{"compound": "In3Al2P3Sb2", "space_group": "Imm2", "system": "-0.5% uniaxial strain along [100]", "method": "DFT-PBEsol", "electron effective mass [electron masses]": 0.07}
{"compound": "EuI2", "space_group": "Pnma", "method": "DFT-r2SCAN", "elastic Debye temperature [K]": 125.6}
{"compound": "HfTiMo2Si8", "space_group": "P2", "method": "DFT-PBEsol", "density of states within about 0.4 eV of the Fermi level [states/eV per atom]": 0.363}
{"compound": "BiFeTe", "space_group": "P2_1/c", "system": "lattice fixed to that of FeSbTe", "method": "HSEsol", "computed band gap [eV]": 0.71}
{"compound": "BaIn2Ir", "space_group": "Cmcm", "system": "P = 2 GPa", "method": "revTPSS", "density of states within about 0.2 eV of the Fermi level [states/eV per atom]": 0.479}
{"compound": "Mg3Pd2RuSi3", "space_group": "P-62m", "method": "DFT-HSE06", "remark": "doubtful: it includes the strain energy of another functional's geometry", "formation energy [eV per atom]": -0.57}
{"compound": "pseudobrookite-type aluminum titanate", "system": "+1% [001] uniaxial strain", "method": "rigid-ion Morse (force field)", "remark": "doubtful: it relaxed to a cell whose proportions differ from the given one's by over 8%", "energy relative to the unstrained cell [meV/atom]": 0.517, "uniaxial stress, positive in tension [GPa]": 1.579}
{"compound": "ordered Zn0.25Cd0.75S", "space_group": "Pm", "method": "PET-OMat-S (machine-learned potential)", "formation energy [eV per atom]": -0.68}
{"compound": "copper indium diselenide", "space_group": "R-3m", "method": "PBEsol+D3(BJ)", "density of states within about 0.2 eV of the Fermi level [states/eV per atom]": 0.502, "mean Fermi velocity [10⁵ m/s]": 4.941}
{"compound": "SrNi2Ga5", "space_group": "Immm", "method": "DFT-PBEsol", "density of states within about 0.2 eV of the Fermi level [states/eV per atom]": 0.304, "shear modulus (Hill average) [GPa]": 50.14, "Young's modulus (Hill average) [GPa]": 125.0, "Poisson's ratio (Hill average)": 0.246, "longitudinal speed of sound in a polycrystal [km/s]": 4.669, "transverse speed of sound in a polycrystal [km/s]": 2.709}
{"compound": "ordered Mo0.5W0.5O3", "space_group": "P4mm", "method": "LAK", "remark": "doubtful: it includes the strain energy of another functional's geometry", "formation energy [eV per atom]": -2.28}
{"compound": "PtS6SnTi", "space_group": "P3m1", "system": "lattice fixed to that of ZrSnPtS6", "method": "r2SCAN+rVV10", "mean distance to the nearest neighbour [Å]": 2.482, "mean distance from the Ti site to its 6 nearest neighbours [Å]": 2.475}
{"compound": "wurtzite magnesium sulfide", "space_group": "P6_3mc", "system": "initially wurtzite", "method": "DFT-HSE06", "remark": "doubtful: it includes the strain energy of another functional's geometry", "formation energy [eV per atom]": -1.56, "experimental value": "MgS (Fm-3m): formation enthalpy -346 kJ/mol (298.15 K)"}
{"compound": "Pd8TeS", "space_group": "P-4", "system": "+1.5% shear strain between [110] and [001]", "method": "PET-OMAD-S (machine-learned potential)", "energy relative to the unstrained cell [meV/atom]": 0.416, "shear stress [GPa]": 0.519}
{"compound": "Ag2O4SiZn", "space_group": "Pc", "system": "(001) biaxial strain, ε = -0.8%", "method": "DFT-PBEsol", "energy relative to the unstrained cell [meV/atom]": 0.645, "mean in-plane stress, positive in tension [GPa]": -0.868}
{"compound": "Co3Cu3Fe2", "space_group": "P-4m2", "system": "-2% [110] uniaxial strain", "method": "PET-OMat-S (machine-learned potential)", "energy relative to the unstrained cell [meV/atom]": 2.934, "uniaxial stress, positive in tension [GPa]": -4.257}
{"compound": "PdS2SnTe", "space_group": "C2/m", "method": "DFT-r2SCAN", "computed band gap [eV]": 1.02}
{"compound": "Cs2F4O2Te", "space_group": "I4/mmm", "system": "P = 4 GPa", "method": "DFT-HSE06", "lattice constant c [Å]": 9.545, "density [g/cm³]": 4.891}
{"compound": "ordered Mg0.5Hg0.5Se", "space_group": "I-42d", "method": "r2SCANh", "computed smallest direct gap [eV]": 1.738}
{"compound": "B3N4Sb", "space_group": "Cm", "method": "rev-vdW-DF2", "bulk modulus [GPa]": 72}
{"compound": "IrNi", "space_group": "I4_1/amd", "method": "DFT-r2SCAN", "density of states within about 0.2 eV of the Fermi level [states/eV per atom]": 1.052, "mean Fermi velocity [10⁵ m/s]": 3.577, "shear modulus (Hill average) [GPa]": 144.2, "Young's modulus (Hill average) [GPa]": 373.9, "elastic constant C11 [GPa]": 423.1, "elastic constant C12 [GPa]": 254.6}
{"compound": "Ca2GeHfO6", "space_group": "I4/m", "method": "optB88-vdW", "computed smallest direct gap [eV]": 3.780}
{"compound": "Ti2Ag3", "space_group": "P4/nmm", "method": "PBEsol+DMFT", "largest lasting moment of a d shell in the paramagnet [μB]": 0.629, "largest instantaneous moment of a d shell [μB]": 1.786, "mass enhancement of the quasiparticles": 1.637}
{"compound": "Al2BaO6Zr", "space_group": "R32", "method": "B3PW91", "computed smallest direct gap [eV]": 4.918}
{"compound": "fcc Kr", "space_group": "Fm-3m", "method": "r2SCAN+rVV10", "electron effective mass [electron masses]": 0.45, "experimental value": "electron mass 0.5 m_e (solid, from Wannier series of methyl iodide impurity, impurity absorption spectra)"}
{"compound": "Bi2CoLa4", "space_group": "P2_1/m", "method": "BEEF-vdW", "formation energy [eV per atom]": -0.59}
{"compound": "ordered Mg2Zr0.5Ti0.5O4", "space_group": "P-1", "method": "DFT-r2SCAN", "hole mass (harmonic mean over directions) [m_e]": 0.965}
{"compound": "GePtTi", "space_group": "P4/nmm", "system": "(001) biaxial strain, ε = +0.75%", "method": "DFT (LDA)", "computed band gap [eV]": 0.00}
{"compound": "As2MoNi9", "space_group": "P4/mmm", "system": "(110) biaxial strain, ε = +3.6%", "method": "MN12-L", "density of states within about 0.4 eV of the Fermi level [states/eV per atom]": 0.983}
{"compound": "CsF6RbSn", "space_group": "P312", "method": "DFT-r2SCAN", "formation energy [eV per atom]": -2.96}
{"compound": "NiTa3W2", "space_group": "Cm", "method": "AM05", "remark": "doubtful: it includes the strain energy of another functional's geometry", "formation energy [eV per atom]": 0.20}
{"compound": "Al2FeMn3V2", "space_group": "Fmmm", "method": "DFT-PBEsol", "remark": "doubtful", "density [g/cm³]": 6.695, "mean distance to the nearest neighbour [Å]": 2.467, "lattice constant a [Å]": 5.827, "lattice constant b [Å]": 7.966, "lattice constant c [Å]": 8.047, "mean distance from the V site to its 12 nearest neighbours [Å]": 2.594}